Pca2₁ Hf₀.₅Zr₀.₅O₂, (001)-oriented film at +3% biaxial strain, single Hf₁₆Zr₁₆O₆₄ special quasirandom structure, lowest unconstrained polarization-switching path found for 32 formula units by r2SCAN+rVV10 => transition-state cell volume normalised by the number of cation sites 35.14 Å^3, calculated band gap (at the transition state) 4.63 eV
Mg-Sn co-doped wurtzite AlN with 12.5% Mg and 12.5% Sn on the cation sites, zero stress, one Al₃₆Mg₆Sn₆N₄₈ special quasirandom structure (SQS) by r2SCAN+rVV10 => cell volume normalised by the number of cation sites 22.33 Å^3, axial ratio 1.597, average internal parameter u 0.3827
wurtzite AlN with Sc on 41.7% of the cation sites, with the dopants confined to every second basal plane, stress-free, Al28Sc20N48 cell, uniform polarization reversal through the layered hexagonal structure by r2SCAN+rVV10 => transition-state cell volume normalised by the number of cation sites 22.76 Å^3, c/a (TS) 1.276, calculated band gap (at the transition state) 2.64 eV
antipolar orthorhombic (Pbca) Hf0.5Zr0.5O2 with Y on 3.12% of the cation sites and Ta on 3.12% of the cation sites, stress-free, one quasi-random Hf15Zr15YTaO64 cell by r2SCAN+rVV10 => cell volume normalised by the number of cation sites 33.33 Å^3
Mg-substituted wurtzite Al₀.₇₅Sc₀.₂₅N, 12.5% on cation sites, with 4.17% of N sites vacant to compensate, zero stress, one Al₃₀Sc₁₂Mg₆N₄₆ special quasirandom structure (SQS) by r2SCAN+rVV10 => cell volume normalised by the number of cation sites 23.16 Å^3, axial ratio 1.528, average internal parameter u 0.4045
Pca2_1 ZrO₂:(La,Gd) with 6.25% La and 6.25% Gd on the cation sublattice and 3.12% charge-compensating V_O on the O sublattice, zero stress, one Zr₂₈La₂Gd₂O₆₂ special quasirandom structure (SQS) by r2SCAN+rVV10 (remark: the polar phase is strongly distorted) => cell volume normalised by the number of cation sites 34.96 Å^3, mean polar shift of the anions from ideal fluorite positions 0.205 Å
wurtzite Al0.75Sc0.25N with Ca on 4.17% of the cation sites and O on 4.17% of the anion sites, stress-free, one quasi-random Al34Sc12Ca2N46O2 cell by r2SCAN+rVV10 => cell volume normalised by the number of cation sites 22.87 Å^3, axial ratio 1.543, average internal parameter u 0.3932
cerium-doped tetragonal-phase Hf₀.₅Zr₀.₅O₂ (P42/nmc), doping level 6.25% of cation sites, Hf₁₅Zr₁₅Ce₂O₆₄ SQS supercell, one configuration, matched to the polar phase's (111) plane at +3% biaxial strain, own lowest-energy orientation by r2SCAN+rVV10 (remark: the tetragonal cell is distorted, and is tetragonal only on average) => cell volume normalised by the number of cation sites 34.63 Å^3, mean in-plane stress (tensile positive) 4.8 GPa